DFT results

| compound | symmetry | theory | density of states at the Fermi level [per eV per atom] |
|---|---|---|---|
| LaRhCuSn2 | P2_1/m | DFT (r2SCAN) | 0.49 |
| LaRh2In5 | Immm | DFT (r2SCAN) | 0.45 |
| Li2Ca2Ta3O10 | I4/mmm | DFT (r2SCAN) | 0.15 |
| Sr2FeGeO6 | Fm-3m | r2SCAN+U | 0.34 |